DFT results

ZnCd5Te6 (space group P31m), neutral Zn-on-Cd antisite (site 2 of 2), 36-atom cell by HSE06@PBE => theoretical widest gap in the density of states around E_F 1.647 eV, theoretical ε(lowest unoccupied) − ε(highest occupied) 1.647 eV
MgZnO2 (space group R-3m), In substituting for Zn, under +1% of biaxial strain in the (0001) plane ({111} on the underlying cubic axes), 1 in 7 by DFT-PBE => theoretical widest gap in the density of states around E_F 2.002 eV, theoretical ε(lowest unoccupied) − ε(highest occupied) 0.000 eV [observed: Mg0.5Zn0.5O (alloy): band gap = 4.5 eV (film, metastable solid solution)]
Sc2InN3 (space group No. 164) by rSCAN => theoretical widest gap in the density of states around E_F 1.418 eV, theoretical ε(lowest unoccupied) − ε(highest occupied) 1.418 eV
HfZrO4 (space group Pc) by HSE06@PBE => theoretical widest gap in the density of states around E_F 5.676 eV, theoretical ε(lowest unoccupied) − ε(highest occupied) 5.676 eV
carobbiite (potassium fluoride), neutral F vacancy (V_F), 32-atom cell by PBE+D3 => theoretical widest gap in the density of states around E_F 5.040 eV, theoretical ε(lowest unoccupied) − ε(highest occupied) 0.298 eV [observed: undoped KF (rocksalt, Fm-3m): band gap = 10.7 eV]
Na5ReO6 (space group No. 12), Na-site Mg (Mg_Na) (site 1 of 3), 20% Mg by HSEsol => theoretical widest gap in the density of states around E_F 1.634 eV, theoretical ε(lowest unoccupied) − ε(highest occupied) 1.265 eV, net μ_spin per cell 1 μB, largest on-site spin moment 0.819 μB
In2Ga2GeO8 (space group No. 1), Ga-site Al (Al_Ga) (6-fold site), 1 in 4 by DFT-PBEsol => theoretical widest gap in the density of states around E_F 1.559 eV, theoretical ε(lowest unoccupied) − ε(highest occupied) 1.559 eV
Mg2ZnO3 (space group No. 164), neutral H in an interstitial position (H_i), under +3% of biaxial strain in the (0001) plane ({111} on the underlying cubic axes), 24-atom cell by LAK => theoretical widest gap in the density of states around E_F 3.326 eV, theoretical ε(lowest unoccupied) − ε(highest occupied) 0.000 eV
SnGeSi6O16 (space group No. 5), neutral O vacancy (V_O) (site 2 of 8), 24-atom cell by DFT-PBEsol => theoretical widest gap in the density of states around E_F 3.586 eV, theoretical ε(lowest unoccupied) − ε(highest occupied) 3.586 eV
gallium(II) selenide (GaSe), sheet by PBEsol+D3(BJ) => theoretical widest gap in the density of states around E_F 1.827 eV, theoretical ε(lowest unoccupied) − ε(highest occupied) 1.827 eV
hafnium(IV) selenide (HfSe2), Se-site Br (Br_Se) in a sheet, 7.14% Br by DFT-HSE06 => theoretical widest gap in the density of states around E_F 1.131 eV, theoretical ε(lowest unoccupied) − ε(highest occupied) 0.000 eV, net μ_spin per cell 1 μB, largest on-site spin moment 0.118 μB
lanthanum yttriate (LaYO3) (space group No. 155), neutral La antisite on the Y site (La_Y), 40-atom cell by AM05 => theoretical widest gap in the density of states around E_F 3.935 eV, theoretical ε(lowest unoccupied) − ε(highest occupied) 3.935 eV